DFT (r2SCAN) gives CoPt4 [I4/mmm] a magnetic polarization (J = μ_0M) from r2SCAN of 0.55 T, a self-consistent r2SCAN anisotropy field of 4.3 T, a theoretical limit of the maximum energy product (self-consistent r2SCAN) of 61 kJ/m³ and a hardness parameter κ from self-consistent r2SCAN calculations of 1.97.
DFT (r2SCAN) gives Ca5Y3Mn3Ti5O24 [P1, triclinic] a magnetic polarization (J = μ_0M) from r2SCAN of 0.31 T.
DFT (r2SCAN) gives Ti3VSe6 [R-3, rhombohedral] a magnetic polarization (J = μ_0M) from r2SCAN of 0.06 T.
DFT (r2SCAN) predicts that CrO(PO4) [P4/n, tetragonal] has a magnetic polarization (J = μ_0M) from r2SCAN of 0.15 T.
DFT (r2SCAN) predicts that Fe8Al3 [R-3m, rhombohedral] has a magnetic polarization (J = μ_0M) from r2SCAN of 1.71 T, a self-consistent r2SCAN anisotropy field of 1.0 T, a theoretical limit of the maximum energy product (self-consistent r2SCAN) of 579 kJ/m³ and a hardness parameter κ from self-consistent r2SCAN calculations of 0.53.
DFT (r2SCAN) gives CaMnSb2 [P4/nmm] a magnetic polarization (J = μ_0M) from r2SCAN of 0.00 T.
DFT (r2SCAN) predicts that Cu2MnI4 [I-42m, tetragonal] has a magnetic polarization (J = μ_0M) from r2SCAN of 0.00 T.
DFT (r2SCAN) predicts that gamma′-Fe4N has a magnetic polarization (J = μ_0M) from r2SCAN of 2.32 T.
DFT (r2SCAN) predicts that Tc2FeB2 [P4/mbm] has a magnetic polarization (J = μ_0M) from r2SCAN of 0.00 T.
DFT (r2SCAN) predicts that Mn4FeGe3 [P-31m] has a magnetic polarization (J = μ_0M) from r2SCAN of 1.58 T.
DFT (r2SCAN) predicts that Ti2Mn4Al3 [I4/mmm, tetragonal] has a magnetic polarization (J = μ_0M) from r2SCAN of 0.00 T.
DFT (r2SCAN) predicts that L10 MnIr has a magnetic polarization (J = μ_0M) from r2SCAN of 0.00 T.
DFT (r2SCAN) predicts that tetragonal Fe2B [I4/mcm, tetragonal] has a magnetic polarization (J = μ_0M) from r2SCAN of 1.97 T.
DFT (r2SCAN) predicts that FeZn [P4/mmm] has a magnetic polarization (J = μ_0M) from r2SCAN of 1.18 T.
DFT (r2SCAN) gives FeCo3Ni3 [P63/m] a magnetic polarization (J = μ_0M) from r2SCAN of 1.58 T.
DFT (r2SCAN) predicts that Mn3Fe2Si3 [P6_3/mcm, hexagonal] has a magnetic polarization (J = μ_0M) from r2SCAN of 1.55 T, a self-consistent r2SCAN anisotropy field of -0.2 T, a theoretical limit of the maximum energy product (self-consistent r2SCAN) of 0 kJ/m³ and a hardness parameter κ from self-consistent r2SCAN calculations of 0.00.
DFT (r2SCAN) predicts that Fe6Ga2B [P-62m, hexagonal] has a magnetic polarization (J = μ_0M) from r2SCAN of 1.67 T, a self-consistent r2SCAN anisotropy field of 2.1 T, a theoretical limit of the maximum energy product (self-consistent r2SCAN) of 556 kJ/m³ and a hardness parameter κ from self-consistent r2SCAN calculations of 0.79.
DFT (r2SCAN) predicts that Ni2Rh [I4/mmm, tetragonal] has a magnetic polarization (J = μ_0M) from r2SCAN of 0.85 T, a self-consistent r2SCAN anisotropy field of 7.6 T, a theoretical limit of the maximum energy product (self-consistent r2SCAN) of 143 kJ/m³ and a hardness parameter κ from self-consistent r2SCAN calculations of 2.12.
DFT (r2SCAN) gives LaMnSbO6 [P312, trigonal] a magnetic polarization (J = μ_0M) from r2SCAN of 0.00 T.
DFT (r2SCAN) gives NbFe [R-3m, rhombohedral] a magnetic polarization (J = μ_0M) from r2SCAN of 0.00 T.
DFT (r2SCAN) gives Fe5Si2B [I4/mcm] a magnetic polarization (J = μ_0M) from r2SCAN of 0.00 T.
DFT (r2SCAN) gives W2Mn3Si [P63/mmc] a magnetic polarization (J = μ_0M) from r2SCAN of 0.00 T.
DFT (r2SCAN) predicts that CoRh [P4/mmm, tetragonal] has a magnetic polarization (J = μ_0M) from r2SCAN of 1.37 T and a theoretical limit of the maximum energy product (self-consistent r2SCAN) of 371 kJ/m³.
DFT (r2SCAN) gives MgMnTi2O6 [R3, rhombohedral] a magnetic polarization (J = μ_0M) from r2SCAN of 0.00 T.
DFT (r2SCAN) predicts that Fe3Co4Ga [P4/mmm, tetragonal] has a magnetic polarization (J = μ_0M) from r2SCAN of 1.91 T.